We ran PET-MAD-S 1.6 (machine-learned potential) on Cd4MgS4Te [I-4m2] (remark: without LO-TO splitting) and found that its highest optical phonon frequency at Γ is 340 cm-1.
When Mg2NiN2 [C2/m] (biaxially strained by +1.5% in the (001) plane) is calculated with DFT-HSE06, the average volume per atom is 12.4 A^3/atom.
When In2Al2N3P [Cm] is calculated with DFT-HSE06, the average volume per atom is 15.0 A^3/atom.
When ordered Mg0.5Zn0.5O [P-3m1] (ε_[0001] = +1%, uniaxial) is calculated with rigid-ion Morse (force field), the average volume per atom is 9.3 A^3/atom.
We ran DFT-HSE06 on Ti2WAl3 [Cmmm] and found that its lowest q = 0 optical phonon frequency ν_opt (minus sign if imaginary) is 181.1 cm-1.
When HfTe [I41md] (shear strain of +4.5% between the [110] and [001] directions) is calculated with MACE-MPA-0 (machine-learned potential), the lowest q = 0 optical phonon frequency ν_opt (minus sign if imaginary) is 82.48 cm-1.
We ran r²SCAN+D3(BJ) on CsKBi2O4 [C2] and found that its average ε_∞ is 3.672 and its directionally averaged long-wavelength refractive index is 1.916.
We ran DFT-HSE06 on MgZn2CdTe4 [Pm] (remark: without LO-TO splitting) and found that its highest optical phonon frequency at Γ is 259 cm-1.
We ran N12 on LaAuO2 [R-3m] (biaxially strained by +1.5% in the (0001) plane) and found that its average volume per atom is 19.3 A^3/atom.
We ran BEEF-vdW on YZn3Al2 [P6/mmm] and found that its average volume per atom is 18.0 A^3/atom.
When Na2HfI6 [R-3] is calculated with TASK (remark: doubtful), the electron effective mass is 2.19 m0.
We ran DFT-PBEsol on Cd2Zn3Te5 [I-4m2] and found that its average volume per atom is 30.3 A^3/atom.
When Ir3Ga2Al [P4/mmm] (-0.75% biaxial strain in the (001) plane) is calculated with SCAN (remark: doubtful: the average over energy may be far from the value at the Fermi level itself, and can even change the other way), the near-Fermi-level density of states (DOS, window half-width ≈ 0.2 eV) is 0.338 states/eV per atom.
When Al4BAs4Sb [R3m] is calculated with DFT-PBEsol, the VRH shear modulus G is 35.66 GPa, the Young's modulus E in the Hill approximation is 91.62 GPa, the C11 is 114.4 GPa, the C12 is 47.45 GPa, the C13 is 40.19 GPa and the C33 is 157.8 GPa.
When Cr4AlInB4 [C2/m] is calculated with DFT-r2SCAN, the mean interatomic distance between aluminum and its 2 nearest neighbouring atoms is 2.358 Å and the mean interatomic distance between indium and its 2 nearest neighbouring atoms is 2.440 Å.
We ran PET-OMat-S (machine-learned potential) on VNi6Cd [P4/mmm] and found that its C44 is 94.73 GPa, its Poisson's ratio ν_H in the Hill approximation is 0.308, its v_L (polycrystal) is 5.577 km s⁻¹, its polycrystalline transverse sound velocity is 2.938 km s⁻¹ and its Debye temperature (elastic) is 427.2 K.
When RbGeP [R3m] is calculated with DFT-r2SCAN, the average volume per atom is 26.9 A^3/atom.
When HfRu2TiO8 [Cmmm] is calculated with DFT-PBEsol, the enthalpy of formation is -2.16 eV/atom.
We ran DFT (LDA) on ordered PbSe0.8Te0.2 [C2/m] and found that its lowest q = 0 optical phonon frequency ν_opt (minus sign if imaginary) is 27.36 cm-1.
When In3GaAlSb5 [Cm] is calculated with DFT (LDA), the enthalpy of formation is -0.13 eV/atom.
We ran DFT-r2SCAN on Mg4ZnGa [I422] and found that its average volume per atom is 19.9 A^3/atom.
When Mg2TiGeO6 [R3] is calculated with PBEsol+DMFT, the maximum long-time d-shell magnetic moment in the paramagnetic phase is 0.029 μB and the highest instantaneous on-site magnetic moment of the d electrons is 1.150 μB.
We ran DFT-r2SCAN on CuAgGeS2Te [P1] and found that its ω_max(Γ) of the simulation cell is 384.1 cm-1 and its energy of mixing ΔE_mix (reference states: Ag2GeS2Te and Cu2GeS2Te, both in space group Imm2) is -2.315 meV per atom.
We ran DFT-PBEsol on pyrite-type SnO2 (shear strain of +0.75% between the [110] and [001] directions) and found that its lowest q = 0 optical phonon frequency ν_opt (minus sign if imaginary) is 93.75 cm-1.
When SnMn2S6 [P-3m1] is calculated with DFT-HSE06, the total magnetic moment per atom is 0.67 μ_B/atom.
When Mg6In2O [P4/mmm] is calculated with DFT-r2SCAN, the average volume per atom is 19.1 A^3/atom.
We ran DFT-PBEsol on TiVW [P3m1] and found that its lowest q = 0 optical phonon frequency ν_opt (minus sign if imaginary) is 162.9 cm-1, its ab-plane electron-phonon resistivity at 300 K is 29.18 μΩ·cm, its c-axis electron-phonon resistivity at 300 K is 23.61 μΩ·cm, its electron-phonon mass enhancement parameter λ is 0.733 and its conduction-electron mean free path at 300 K is 3.360 nm.
We ran DFT-PBEsol on Na6O2S [P-31m] and found that its crystallographic density D_x is 1.847 g/cm^3, its mean nearest-neighbour distance is 2.319 Å, its lattice parameter a is 6.090 Å, its unit-cell parameter c is 5.655 Å and its mean interatomic distance between sodium and its 2 nearest neighbouring atoms is 2.261 Å.
We ran DFT-HSE06 on MnFeZnAl3 [I4/mmm] (fixed MnFeAgAl3 cell) and found that its total magnetic moment per atom is 0.96 μ_B/atom.
When LiRhS2 [P-3m1] (shear strain of +3% between the [0001] and [1-100] directions) is calculated with DD-r²SCANH+SOC, the computed lowest direct band-gap energy E_dir is 1.926 eV.
We ran PBEsol+U on LaFeF6 [Fm-3m] (biaxially strained by +1.6% in the (110) plane) and found that its total magnetic moment per atom is 0.62 μ_B/atom.
When Co2NiIn3 [P4/mmm] is calculated with AM05, the near-Fermi-level density of states (DOS, window half-width ≈ 0.4 eV) is 0.775 states/eV per atom, the degree of spin polarisation around E_F is -15.66 % and the max. atomic spin moment m_s is 0.608 μB.